Cu₂SiS₃ (No. 43), (010) face, 16.5 Å film / PBEsol / electron affinity: 4.6 eV
Zn₄CdS₂Se₃ (No. 160), (112̄0) face, 4.0 Å film / r2SCAN / electron affinity: 3.3 eV
AgBS₂ (No. 15), (001) face, 11.6 Å film / PBEsol+D3(BJ) / electron affinity: 4.1 eV
magnesium orthogermanate (Mg₂GeO₄) (No. 55), (010) face, 18.0 Å film / HISS / electron affinity: 2.1 eV
HgCu₂GeSSe₃ (No. 8), (010) face, 4.0 Å film / LDA / electron affinity: 4.8 eV
SrBaSi (No. 62), (100) face, 8.4 Å film / SG4 / electron affinity: 1.7 eV
protactinium tetrachloride (PaCl₄) (No. 141), (001) face, 11.2 Å film / HSE06 / electron affinity: 4.0 eV
Fr2Te3 (Cmc21), (110) surface, 20.8 Å film / PBEsol / electron affinity: 3.4 eV
Zn₂BeSeTe₂ (No. 156), (112̄0) face, 8.2 Å film / r2SCAN / electron affinity: 3.2 eV
AuRbTe (No. 194), (112̄0) face, 9.4 Å film / WC / electron affinity: 2.5 eV
Al₄GaAs₅ (No. 119), (100) face, 6.0 Å film / LDA / electron affinity: 5.0 eV
ZrTl₂Br₆, (001)-cut slab, about 12 Å thick (on the ordered crystal's own axes), with Cl for the outermost Br / PBEsol / electron affinity: 4.1 eV
TlAcI, neutral thallium-on-iodine antisite (TlI) in a sheet, 24-atom cell / HISS / electron affinity: 3.6 eV
RhAsTe (No. 198), (001) face, 6.2 Å film / HSEsol / electron affinity: 4.5 eV
TlLuS₂ (No. 166), (112̄0) face, 5.8 Å film / r2SCAN / electron affinity: 3.1 eV
Ge₂Sb₂Se₅ (No. 164), 2D form, 2 layers / LDA / electron affinity: 5.0 eV
Ag₂RbCl₃ (No. 71), (010) face, 8.2 Å film / HSEsol / electron affinity: 3.1 eV
Cs4HgP2 (R-3m), (11-20) surface, 6.1 Å film / PBEsol / electron affinity: 1.1 eV
In2SiS2Se (P-1), sheet, 2 layers / SCAN / electron affinity: 3.0 eV
Si₃Ge₂Sn (No. 119), (100) face, 6.0 Å film, hydrogen-capped / HSE06 / electron affinity: 3.2 eV
Bi₂MgO₄ (No. 12), (010) face, 5.0 Å film / PBEsol+D3(BJ) / electron affinity: 3.5 eV
Sb6S4Te5 (C2/m), sheet, 1 layer / rVV10 / electron affinity: 5.0 eV
tantalum dioxide (TaO₂) (No. 14), (001) face, 5.1 Å film / PBEsol / electron affinity: 3.9 eV
Pb₃SeTe₂ (No. 71), (001) face, 13.4 Å film / r2SCAN / electron affinity: 4.1 eV
PdBaS₂, (110)-cut slab, about 11 Å thick, with Pb for the outermost Ba / r2SCAN / electron affinity: 4.0 eV
WZrMn₂O₈ (No. 65), (010) face, 10.5 Å film / optB88-vdW (remark: not the ground state) / electron affinity: 5.9 eV
germanium diarsenide (GeAs₂), 2D form / LDA / electron affinity: 4.0 eV
HgCaBr₂ (No. 166), (112̄0) face, 6.2 Å film / rev-vdW-DF2 / electron affinity: 2.7 eV
HMnCl3 (P-1), sheet, 2 layers / HISS (remark: not the ground state) / electron affinity: 2.4 eV
PdNa₂Se₂ (No. 36), (100) face, 7.4 Å film / LDA / electron affinity: 3.6 eV
Ge₂Sb₂SeTe₄ (No. 8), (010) face, 11.8 Å film / r2SCAN / electron affinity: 3.9 eV
CsTlTeSe2 (C2/m), (010) surface, 8.1 Å film / PBEsol / electron affinity: 3.7 eV